DFT results

With SevenNet-0 (machine-learned potential), we obtain for hexagonal Y₃Pt₂Ag₃ [P6̄2m] a Hill-averaged shear modulus G_H of 22.11 GPa, an E_VRH of 60.93 GPa, a stiffness matrix element C11 of 111.2 GPa, a stiffness matrix element C12 of 71.65 GPa, a stiffness matrix element C13 of 67.95 GPa and a stiffness matrix element C33 of 110.7 GPa.
With HSE, we obtain for TaHf7N4 [P3m1] (-1.6% biaxial strain in the (0001) plane) a volume per atom of 15 Å^3/atom.